First-principles data

r2SCAN meta-GGA run on NbSi2 (niobium silicide) (space group #180), diffusion of interstitial rhenium finished: magnetic moment of Re at the transition state = 0 μ_B, V_rel (saddle point) = 23.8 Å^3, d_min(Re-Si) at the TS = 2.23 Å, d_min(Re-Nb) at the TS = 2.53 Å